wurtzite GaN, Ga on the N site, overall spin moment 1 μB when the defect charge is +3, 2 μB when it is +2, metastable arrangement when it is +2; HISS (remark: one charge is never the lowest (negative U); one vibration describes it poorly; other motions may carry the capture; such barriers missed their lab check, and real ones can be far lower); nonradiative hole capture barrier in the Marcus approximation, charge state +2 before capture 0.00 eV
m-HfO₂, S-on-O substitution, 3-fold Hf-coordinated O site, mean distance 2.08 Å, total magnetic moment 0 μB for q = +6 and 1 μB for q = +5, metastable configuration for q = +6; DFT-r2SCAN (remark: it has rearranged away from the named sites; the same atoms are lower as another defect; one charge is never the lowest (negative U); an unsure charge correction; other motions may carry the capture; one vibration describes it poorly; from an extrapolated curve; such barriers missed their lab check, and real ones can be far lower); Marcus electron-capture barrier, q = +6 0.67 eV
4H-SiC, Mg-on-Si substitution, at the k site of Si, total magnetic moment 2 μ_B for q = 0 and 1 μ_B for q = -1; DD-r2SCAN (remark: the carrier changes its orbital on the way; such barriers missed their lab check, and real ones can be far lower); nonradiative hole capture barrier in the Marcus approximation, charge state -1 before capture 0.19 eV
β-Ga₂O₃, Li-on-Ga substitution, 4-fold O-coordinated Ga site, mean distance 1.84 Å, total magnetic moment 3 μB for q = +1 and 2 μB for q = 0, metastable configuration for q = 0; HISS (remark: the spin is unsure; the host also self-traps holes; such barriers missed their lab check, and real ones can be far lower); nonradiative hole capture barrier in the Marcus approximation, charge state 0 before capture 0.02 eV
beta-Si3N4 (P63/m), interstitial Pt, net spin 1 μB at charge +1 and 0 μB at charge 0; DD-r2SCAN (remark: the carrier changes its orbital on the way; one vibration describes it poorly; such barriers missed their lab check, and real ones can be far lower); nonradiative hole capture barrier in the Marcus approximation, charge state 0 before capture 0.29 eV
alpha-quartz SiO2 (P3221), vacancy of Si, net spin 0 μB at charge -2 and 1 μB at charge -3; HISS (remark: a lower electronic state was found; an unsure charge correction; other motions may carry the capture; one vibration describes it poorly; from an extrapolated curve; such barriers missed their lab check, and real ones can be far lower); nonradiative hole capture barrier in the Marcus approximation, charge state -3 before capture 0.12 eV
c-Si, In-Au pair (In_Si–Au_Si), spin-polarized, total moment 2 μB at charge state 0 and 1 μB at charge state -1; HISS (remark: the spin is unsure; such barriers missed their lab check, and real ones can be far lower); Marcus electron-capture barrier, q = 0 0.34 eV; nonradiative hole capture barrier in the Marcus approximation, charge state -1 before capture 0.66 eV
zinc-blende SiGe (F-43m), Ni on Si's site, an ordered alloy, net spin 2 μB at charge 0 and 1 μB at charge -1; HISS (remark: the same atoms are lower as another defect; the spin is unsure; such barriers missed their lab check, and real ones can be far lower); nonradiative hole capture barrier in the Marcus approximation, charge state -1 before capture 0.13 eV
InGaZnO₄ (P2/m, monoclinic), Au-on-Ga substitution, ordered-cation model, N↑ − N↓ equivalent to 0 μB at q = 0 and 1 μB at q = -1; DFT-r2SCAN (remark: from an extrapolated curve; such barriers missed their lab check, and real ones can be far lower); Marcus electron-capture barrier, q = 0 0.20 eV; nonradiative hole capture barrier in the Marcus approximation, charge state -1 before capture 0.09 eV
bixbyite In2O3 (Ia-3), Li on In's site, on the In site with 6 O neighbours at a mean 2.19 Å, net spin 1 μB at charge -1 and 0 μB at charge -2; DFT-HSE06 (remark: one charge is never the lowest (negative U); the carrier changes its orbital on the way; the host also self-traps holes; such barriers missed their lab check, and real ones can be far lower); nonradiative hole capture barrier in the Marcus approximation, charge state -2 before capture 0.03 eV
diamond-cubic Ge (Fd3̄m, cubic), monovacancy, overall spin moment 1 μB when the defect charge is -1, 2 μB when it is -2, metastable arrangement when it is -1; HISS (remark: the spin is unsure; such barriers missed their lab check, and real ones can be far lower); Marcus electron-capture barrier, q = -1 0.27 eV; nonradiative hole capture barrier in the Marcus approximation, charge state -2 before capture 0.47 eV
sapphire (Al₂O₃), P-on-Al substitution, spin-polarized, total moment 0 μB at charge state 0 and 1 μB at charge state -1; HISS (remark: other motions may carry the capture; from an extrapolated curve; such barriers missed their lab check, and real ones can be far lower); nonradiative hole capture barrier in the Marcus approximation, charge state -1 before capture 0.78 eV
2H-AlN, Cd-on-Al substitution, spin-polarized, total moment 2 μB at charge state +1 and 1 μB at charge state 0; DD-r2SCAN (remark: such barriers missed their lab check, and real ones can be far lower); nonradiative hole capture barrier in the Marcus approximation, charge state 0 before capture 0.03 eV
ordered Hf₀.₅Zr₀.₅O₂ (Pc, monoclinic), vacant Zr site, spin-polarized, total moment 0 μB at charge state 0 and 1 μB at charge state -1; HISS (remark: the same atoms are lower as another defect; a lower electronic state was found; one vibration describes it poorly; the host also self-traps holes; from an extrapolated curve; such barriers missed their lab check, and real ones can be far lower); nonradiative hole capture barrier in the Marcus approximation, charge state -1 before capture 0.25 eV
sinoite (Si₂N₂O), vacant O site, spin-polarized, total moment 0 μB at charge state 0 and 1 μB at charge state -1; DD-r2SCAN (remark: such barriers missed their lab check, and real ones can be far lower); Marcus electron-capture barrier, q = 0 0.02 eV
zircon-type HfSiO₄, vacant Si site, overall spin moment 1 μB when the defect charge is -1, 2 μB when it is -2, metastable arrangement when it is -1; DD-r2SCAN (remark: may be a broken-symmetry spin state; one charge is never the lowest (negative U); the spin is unsure; other motions may carry the capture; such barriers missed their lab check, and real ones can be far lower); Marcus electron-capture barrier, q = -1 2.32 eV; nonradiative hole capture barrier in the Marcus approximation, charge state -2 before capture 0.38 eV